First-principles data

crystal, symmetry, case, functional, result
defect chalcopyrite ZnAl2Te4, -, "temperature: 300, grain: 20", "Boltzmann equation in PET-MAD, on a structure that the potential relaxed and DFT didn't", "orientationally averaged lattice thermal conductivity κ_lat with grain-boundary scattering (d = 20 nm, T = 300 K, ML potential, BTE) 1.64 W/(m·K)"
HfPdAu2, "Pmmn, no. 59", -, r²SCAN, heat of formation -0.65 eV atom⁻¹
Zr4GeN2, Cmcm, -, r²SCAN, magnetic moment per atom 0.00 μB per atom
Y5Zn2Sb, "I4/mcm, no. 140", -, "r²SCAN, from the optical spectrum", plasma frequency ω_p of the free electrons 1.80 eV